Computed values

ωB97X-D3(BJ) run on gas-phase reaction Mo(CO)5 + SiH(OSiH3)3 → MoH(Si(OSiH3)3)(CO)5, second reactant: a molecular model of a hydride; surface modeled: silica (remark: the bond is only partly broken in the product) finished: q_Hirshfeld(Mo) in the product = 0.17 e
ωB97X-D3(BJ) run on vapor-phase oxidative addition (OA) step Mo(C6H6)(CO)2 + SiH2Cl2 → MoH(SiHCl2)(C6H6)(CO)2 (remark: the bond is only partly broken in the product) finished: q_Hirshfeld(Mo) in the product = 0.21 e